DFT results

MoCl5 adsorbed on a full inhibitor layer of butylsilane (bound by SiH3(nBu) → SiC4H11* + ½ H2; 4.7 per nm²), less one molecule per cell, on bare W(110) (1.48 nm² cell, gas at 10 Pa) was studied in transition-state theory on rev-vdW-DF2//r2SCAN+rVV10 (remark: not checked against measurements; the adsorbed precursor is ionized, so this holds only at about one per cell; the reference layer relaxed to a lower form; with estimated vibrations), where its log10 of the equilibrium fractional coverage by the intact molecule at 400 °C, ignoring reactions equals -1.5.

Within transition-state theory on ωB97M-V//r2SCAN+rVV10, the reaction AlHMe2 → AlC2H6* + H* (AlHMe2 = hydridodimethylaluminium) at a full inhibitor layer of (dimethylamino)trimethylsilane (bound by SiMe3(NMe2) + H* → SiC3H9* + C2H7N; 2.8 per nm²), less one molecule per cell, on amorphous SiO2 with 4.1 OH per nm² (1.45 nm² cell, gas at 10 Pa) (remark: not checked against measurements; one patch of a glass that a learned potential made; the product can fall back, so it assumes a further step that takes 1 s; the slab has a lower form; with estimated vibrations) is found to have a log10(r_net / s⁻¹) per site at 150 °C, competing reactions neglected of -0.4, a log10(r_net / s⁻¹) per site at 250 °C, competing reactions neglected of -1.6 and a log10(r_net / s⁻¹) per site at 350 °C, competing reactions neglected of -3.7.

Within transition-state theory on optB88-vdW//r2SCAN+rVV10, (cyclopentadienyl)tris(dimethylamido)hafnium adsorbed on a full inhibitor layer of 1,2,4-triazole (bound by triazole + OH* → C2H2N3* + H2O; 4.2 per nm²), less one molecule per cell, on amorphous HfO2 surface with an OH density of 6.7 nm⁻² (1.19 nm² supercell, gas pressure 10 Pa) (remark: not checked against measurements; one patch of a glass that a learned potential made; with estimated vibrations) is found to have a log10 of the equilibrium fractional coverage by the intact molecule at 250 °C, ignoring reactions of -4.4.

The reaction MoO2Cl2 → MoO2Cl2* (between the inhibitors) at a full inhibitor layer of butanethiol (bound by BuSH → C4H9S* + ½ H2; 5.9 per nm²), less one molecule per cell, on clean Mo(110) (in-plane cell area 1.54 nm²) was studied in r2SCAN+rVV10 (remark: not checked against measurements), where its final-state energy with products adsorbed, relative to reactants at infinite separation equals -3.81 eV.

The reaction Ru(chd)(CO)3 → C9H7O3Ru* + H* (by C-H scission, on the surface's metal atoms; Ru(chd)(CO)3 = tricarbonyl(1,3-cyclohexadiene)ruthenium) at a full inhibitor layer of ethanol (bound by EtOH → C2H5O* + ½ H2; 6.7 per nm²) on bare TiN(100) surface (1.78 nm² supercell, gas pressure 10 Pa) was studied in transition-state theory on rev-vdW-DF2//r2SCAN+rVV10 (remark: not checked against measurements; from a constrained structure, not a true saddle; its electronic state is in doubt; the final products' energy is unknown; with estimated vibrations), where its log10(r_net / s⁻¹) per site at 150 °C, competing reactions neglected equals -40.0, its log10(r_net / s⁻¹) per site at 250 °C, competing reactions neglected equals -32.7 and its log10(r_net / s⁻¹) per site at 350 °C, competing reactions neglected equals -27.8.

Within transition-state theory on optB88-vdW//r2SCAN+rVV10, H2 adsorbed on hydroxylated monoclinic ZrO2(-111), with 4.5 bridging OH per nm², carrying the product of O-H* + MoO2(acac)2 → O-MoO2(acac)* + Hacac (1.33 nm² supercell, gas pressure 10 Pa) (remark: not checked against measurements) is found to have a log10 of the equilibrium fractional coverage by the intact molecule at 250 °C, ignoring reactions of -7.8.

Within HSE06-D3(BJ)//r2SCAN+rVV10, the reaction Ru(PhEt)* + H2 → RuH(PhEt)* + H* (with that H on an atom that held the fragment) on amorphous MoO3 with 4.1 OH per nm² (a model of molybdenum's native oxide), carrying the product of Ru(PhEt)(Et-chd) → Ru(PhEt)* + Et-chd (in-plane cell area 1.46 nm²) (remark: not checked against measurements; one patch of a glass that a learned potential made; the precursor's own reaction is doubtful) is found to have a final-state energy with products adsorbed, relative to reactants at infinite separation of -0.15 eV.

Within transition-state theory on optB88-vdW//r2SCAN+rVV10, the reaction SiH3(NSi2H6) → SiH3* + NSi2H6* at a full inhibitor layer of aniline (bound by aniline → C6H6N* + ½ H2; 5.4 per nm²) on bare Cu(111) (1.48 nm² cell, gas at 10 Pa) (remark: not checked against measurements; from a constrained structure, not a true saddle; the final products' energy is unknown; the top may be a constrained point on the way into the layer; with estimated vibrations) is found to have a log10(r_net / s⁻¹) per site at 150 °C, competing reactions neglected of -63.9, a log10(r_net / s⁻¹) per site at 250 °C, competing reactions neglected of -51.7 and a log10(r_net / s⁻¹) per site at 350 °C, competing reactions neglected of -43.3.

The reaction AlMe2(OiPr) → AlMe(OiPr)* + Me* (AlMe2(OiPr) = isopropoxodimethylaluminium) on Ru(0001) surface covered by disordered RuO2 with 3.8 OH/nm² (Ru native-oxide model) (in-plane cell area 1.57 nm²) was studied in r2SCAN+rVV10 (remark: this method missed its lab check on barriers; a higher saddle may lie on the way; a structure isn't fully relaxed; one patch of a glass that a learned potential made; the reference surface relaxed to a lower form), where its transition-state energy relative to the separated reactants equals -2.86 eV.

Within transition-state theory on rev-vdW-DF2//r2SCAN+rVV10, the reaction HfCl4 → HfCl4 (which only trades Cl with the surface, and is left with no bond to it) on (0001)-oriented β-Si3N4 surface functionalized with chlorine at 6.0 atoms/nm² and NH at 6.0 groups/nm² (1.50 nm² supercell, gas pressure 10 Pa) (remark: this method missed its lab check on sticking probabilities; a product has no bond to the surface, and might desorb; the product can fall back, so it assumes a further step that takes 1 s) is found to have a log10(r_net / s⁻¹) per site at 150 °C, competing reactions neglected of -16.8, a log10(r_net / s⁻¹) per site at 250 °C, competing reactions neglected of -13.7, a log10(r_net / s⁻¹) per site at 350 °C, competing reactions neglected of -11.6 and a log10(r_net / s⁻¹) per site at 450 °C, competing reactions neglected of -10.9.

The reaction Mo(cht)(CO)2* + H2 → Mo(cht)(CO)(H2)* + CO on a-Ta2O5 (4.7 OH nm⁻²) bearing Mo(cht)(CO)2* from Mo(cht)(CO)3 → Mo(cht)(CO)2* + CO (in-plane cell area 1.27 nm²) was studied in rev-vdW-DF2//r2SCAN+rVV10 (remark: not checked against measurements; one patch of a glass that a learned potential made; the slab has a lower form), where its final-state energy with products adsorbed, relative to reactants at infinite separation equals 1.06 eV, its reaction energy between isolated reactants and isolated products equals 1.47 eV and its reaction energy for desorption of the gaseous product equals 0.41 eV.

The reaction CCTBA → Co2(CO)5(C6H10)* + CO* (CCTBA = dicobalt hexacarbonyl tert-butylacetylene) at a full inhibitor layer of butanethiol (bound by BuSH → C4H9S* + ½ H2; 5.7 per nm²) on clean Ru(0001) (in-plane cell area 1.57 nm²) was studied in optB88-vdW//r2SCAN+rVV10 (remark: not checked against measurements; a surface atom is drawn up, over an unknown barrier; from a constrained structure, not a true saddle; the inhibitors move aside, over an unknown barrier), where its transition-state energy relative to the separated reactants equals 4.67 eV, its activation energy from the adsorbed state equals 5.59 eV and its ΔE_TS, inhibited minus uninhibited surface, each at its best site equals 10.16 eV.